Computed values

crystal	theory	d_min(Hf–N), adsorbate Hf to surface N [Å]	d_min(Hf_ads-Hf_surf) [Å]	d_min(N–Hf), adsorbate N to surface Hf [Å]	d_min(C–Hf), adsorbate C to surface Hf [Å]	longest intra-adsorbate Hf-N bond length [Å]	d_C–N of the adsorbed species [Å]
Hf(HN(CH3)2)(N(CH3)2)2(NH2)Cp adsorbed on Hf/N-terminated HfN(100)	rev-vdW-DF2	2.20	3.19	2.25	2.60	2.66	1.47